First-principles data

[r2SCAN+rVV10] short-circuited Ru(0001)/Pca2_1-Hf0.5Zr0.5O2(111)/Ru(0001) heterostructure, thickness: 6 cation planes, alloy: ordered, electrodes: hcp Ru strained to the film, model: abrupt single-domain, P reference: cubic fluorite, top interface: +1/2 H per outermost cation, P direction: top to bottom (remark: not checked against measurements): out-of-plane polarization P_z of the film's central structure, evaluated at zero field with cubic fluorite as the reference = 34.0 μC cm⁻², dielectric displacement at the film centre = 34.4 μC cm⁻², strain normal to the interface at the film's mid-thickness, taking bulk with the same in-plane lattice as zero = 0.1 %, bulk ⟨Δz⟩ (mean out-of-plane polar cation–anion offset) = 0.17 Å
[LAK + Boltzmann transport with a constant relaxation time] ScOs2 [P63/mmc], r2SCAN structure (remark: the same calculation in r2SCAN missed its lab check on Hall coefficients for a constant mean free path; a component's sign depends on the scattering that is assumed; so anisotropic that a polycrystal's value can lie far from the mean): ordinary Hall coefficient R_0 at 295 K in a weak field parallel to a (negative for electron-like carriers) = 0.570 ×10⁻¹⁰ m³/C, initial slope dρ_H/dB of the ordinary Hall resistivity at 295 K for B ∥ c (negative if electron-like) = 0.271 ×10⁻¹⁰ m³/C, ordinary Hall effect (OHE) coefficient averaged over orientations at 295 K (weak field, negative for electrons) = 0.470 ×10⁻¹⁰ m³/C